r2SCAN run on Mn3FeCrS5 [P3m1] finished: density = 4.38 g/cm³, energy above competing phases = 106 meV/atom, cohesive energy = 4.16 eV/atom, states at Fermi level = 0.17 per eV per atom
an independent-particle absorption spectrum (r2SCAN, shifted to HSE06's gap) run on TiLiOF3 [Pc], gap: HSE06, wavelength: 546, thickness: 500 finished: calculated height of the onset of absorption above the band gap = 0.00 eV, refractive index at 546 nm = 1.81, birefringence at 546 nm = 0.246
r2SCAN run on La5AuTe4 [I4/mmm] finished: volume = 33.5 Å³ per atom
r2SCAN+rVV10 run on GaHg2Cl5 [Cmme] finished: volume = 33.0 Å³ per atom
r2SCAN run on Zn4Cu4Ni [I4/mmm], spin-orbit: if heavy finished: phonon-limited resistivity at 300 K along the best direction in r2SCAN, with any correction for spin-orbit coupling = 4.57 μΩ cm, ratio of the highest to the lowest resistivity by direction in r2SCAN, with any correction for spin-orbit coupling = 1.14, phonon-limited resistivity at 77 K by Ziman's formula = 0.85 μΩ cm, rise of the phonon-limited resistivity with temperature at 300 K in r2SCAN, with any correction for spin-orbit coupling = 0.356 % per K, Drude lifetime of the electrons at 300 K in r2SCAN, with any correction for spin-orbit coupling = 14.7 fs, plasma energy in r2SCAN, with any correction for spin-orbit coupling = 8.18 eV
r2SCAN, with independent particles run on HgGe5Si2As2 [I-4m2] finished: film's extinction coefficient k at 365 nm = 2.08, film's refractive index n at 365 nm = 4.10
r2SCAN+rVV10 run on BiThSb [P4/nmm] finished: shear modulus = 36 GPa, Young's modulus = 93 GPa
HSE06 run on MoLa3O6 [R-3] finished: free path beyond which half of the heat is carried at 300 K by the Boltzmann equation in HSE06 = 96.1 nm, share of the heat-carrying phonons' scattering that is by four-phonon collisions in HSE06 at 300 K = 3 %
r2SCAN+rVV10 run on GaInTlI3(10-1) slab [P2_1/m] finished: surface energy = 0.24 J/m²
r2SCAN+rVV10 run on Lu3GaSe2 [Immm] finished: volume = 22.7 Å³ per atom
r2SCAN run on Ta2AlBaTlSi2O12 [P2_12_12_1] finished: volume = 14.0 Å³ per atom
HSE06 run on ordered Sr0.5Ca0.5O [R-3m] finished: calculated band gap = 4.94 eV